Simulation summary

Ca₂SiO₄ (calcium orthosilicate) in C2/c, No. 15 was studied in r²SCAN+rVV10 (remark: doubtful: it includes the strain energy of another functional's geometry), where its heat of formation equals -3.32 eV per atom. Measurements on Ca2SiO4 (phase not stated) find a formation enthalpy of -2328.4 kJ/mol (298 K).

Within DFT-LDA, the (100) face of Ga₆PAs₅ in C2, No. 5 (slab thickness = 17.9 Å) is found to have a calculated band-gap energy of 0.80 eV.

Within SevenNet-0 (machine-learned potential), the (010) face of SrCF in C2/m, No. 12 (slab thickness = 10.2 Å) is found to have a specific surface energy of 0.51 J/m².

Within r²SCAN+rVV10, a germanium atom occupying an aluminum lattice site in AlVO₄ (aluminium orthovanadate) in F-43m, No. 216 (substituted fraction x = 1/8) is found to have a net spin magnetic moment per cell of 1 Bohr magnetons and a maximum site-projected spin moment of 0.198 Bohr magnetons.

A hafnium atom occupying an yttrium lattice site in YCo₂AlC in Cmcm, No. 63 (substituted fraction x = 1/6) was studied in r²SCAN, where its a-axis length equals 3.755 angstrom, its b lattice parameter equals 10.52 angstrom, its cell parameter along the c axis equals 6.765 angstrom, its average distance from the dopant site to its 4 nearest neighbors equals 2.491 angstrom and its lattice volume change on a per-atom basis equals -1.722 %.

Within GGA-PBEsol, Zr4Ir4Si3Ge in Pm is found to have a K0 of 214 GPa.

Within HSE12s, the (0001) face of Ta₂Nb₅ in R-3m, No. 166 (slab thickness = 13.3 Å) is found to have a calculated band-gap energy of 0.00 eV.

Within PET-MAD-S 1.6 (machine-learned potential), Ta₃IrRh₂ in P4/mmm, No. 123 is found to have a min. optical phonon freq. at Γ (imag. as negative) of 57.24 cm⁻¹.

Within r²SCAN+D3(BJ)-ATM, Y4Cd2MgZnAs4O4 in I-42m is found to have an average electron effective mass of 1.03 mₑ.

Within r²SCAN+D3(BJ), HfMoO₅ in C2/c, No. 15 is found to have a heat of formation of -2.73 eV per atom.

Ba₂Y₂O₅ in C2/m, No. 12 was studied in r²SCAN+SOC, where its calculated minimum direct band gap equals 3.504 eV.

Within r²SCAN, ScZrGe4 in Amm2 is found to have an a-axis length of 3.770 angstrom, a b lattice parameter of 3.825 angstrom, a cell parameter along the c axis of 15.24 angstrom, a ρ_calc of 6.450 g/cm^3, an average nearest-neighbor distance of 2.672 angstrom and a shortest interatomic distance of 2.542 angstrom.

Cs₂KAu₃C₆ in C2/m, No. 12 was studied in GAM, where its average electron effective mass equals 0.44 mₑ.

A neutral tin-on-indium antisite in In₂SnMoO₈ in Cmmm, No. 65 (pure-element reservoirs, 24-atom supercell) was studied in DFT-LDA (remark: doubtful: it includes the strain energy of another functional's geometry), where its energy of formation equals -0.72 eV.

The (10-10) surface of BaHfS3 in R-3c (8.1 Å film) was studied in HSE, where its specific surface energy equals 0.50 J/m².

In4PAsSb2 in Amm2 was studied in optPBE-vdW, where its Voigt–Reuss–Hill shear modulus equals 20.64 GPa, its isotropic Young's modulus in the Voigt–Reuss–Hill (VRH) scheme equals 53.20 GPa, its Poisson's ratio νH in the Hill approximation equals 0.289, its HV (empirical estimate) equals 3.117 GPa, its longitudinal wave velocity of the polycrystalline aggregate equals 3.669 km/s and its transverse sound velocity vt of the polycrystalline aggregate equals 2.000 km/s.

CrCo3 in I4/mmm was studied in GGA-PBEsol (remark: doubtful; without LO-TO splitting), where its highest Γ-point phonon frequency equals 268 cm⁻¹.

Within HISS, the (101) face of Sr₃Ti₂O₆ in I4/mmm, No. 139 (slab thickness = 11.5 Å) is found to have a work function φ of 1.91 eV.

A film with its surfaces parallel to the (110) planes of HgTl (approx. thickness 11 Å, Zn instead of the outermost Hg) was studied in PBEsol+D3(BJ), where its calculated band-gap energy equals 0.00 eV.

Within r²SCAN+SOC, a neutral tin vacancy (5-fold site) in Au₂CuSn₄ in C2/m, No. 12 (pure-element reservoirs, 28-atom supercell) (remark: doubtful: it includes the strain energy of another functional's geometry) is found to have an energy of formation of 1.29 eV.

Within r²SCAN+D3(BJ), a neutral silver vacancy (site 9 of 9) in Ag₉BS₆ in P1, No. 1 (pure-element reservoirs, 32-atom supercell) is found to have an energy of formation of 0.52 eV.

Ag3AsSe4 in Pmn21 was studied in revTPSS (remark: doubtful: it includes the strain energy of another functional's geometry), where its heat of formation equals 0.02 eV per atom.

Within HISS, a two-dimensional crystal of CoO₈Cl₂ in R-3, No. 148 (1 layer thick) is found to have a calculated band-gap energy of 6.49 eV.

Te₄BiAs₃Cl₄ in Cm, No. 8 was studied in rVV10, where its hole effective mass (harmonic mean over directions) equals 0.549 mₑ and its mixing enthalpy with respect to P63mc TeAsCl and P63mc TeBiCl equals 7.351 meV/atom.